According to HSEsol, ordered Li2Ba0.5Sr0.5Te2 (P-3m1) has a computed smallest direct band-gap energy Eg,dir of 3.26 eV, a mass density of 4.35 g/cm3 and a ΔE vs. competing phases of 10 meV/atom. At the r²SCAN level, TaCrGe (P4/nmm) shows a site magnetic moment (max.) of 2.69 μB, a Js of 0.00 T, an abs((N_↑ − N_↓)/(N_↑ + N_↓)) at EF of 0.0 % and an energetic preference for ferromagnetism over the lowest-lying alternative ordering of -341 meV per magnetic atom. According to r2SCAN+rVV10, cubic CsPbF3 (Pm-3m) has a mass density of 5.96 g/cm3, a ΔE vs. competing phases of 22 meV/atom and an E_coh of 4.03 eV per atom. In the lab, CsPbF3 (Pm-3m) shows a density of 6 g/cm³. According to r²SCAN, K2Pb2Si2O7 (P-3m1) has a net magnetization of 0.00 μB/atom. At the r2SCAN+U level, LaBiCo2O6 (P4mm) shows a net magnetization of 0.00 μB/atom. According to PBE, LiBOF2 (Cc) has a mass density of 2.12 g/cm3, a ΔE vs. competing phases of 25 meV/atom and an E_coh of 5.42 eV per atom. At the HSE06 level, cubic titanium disulfide shows a computed smallest direct band-gap energy Eg,dir of 0.18 eV. At the PBE level, InS (Pccn) shows a mass density of 4.32 g/cm3 and an E_coh of 3.21 eV per atom. As measured, InS (Pnnm) has a density of 5.18 g/cm³.